DFT results

| Crystal | Space group | Functional | Result |
|---|---|---|---|
| Sc2WC2 | No. 15 | DFT (r2SCAN) | elastic constant (C44) 101 GPa; elastic constant (C55) 156 GPa; elastic constant (C66) 97.0 GPa; elastic constant (C15) -33.3 GPa; elastic constant (C25) 12.6 GPa; elastic constant (C35) -36.5 GPa |
| Rh(SO4)F | No. 2 | DFT (r2SCAN) | elastic constant (C44) 73.0 GPa; elastic constant (C55) 45.6 GPa; elastic constant (C66) 30.5 GPa; elastic constant (C14) -18.6 GPa; elastic constant (C15) 2.6 GPa; elastic constant (C16) -11.3 GPa |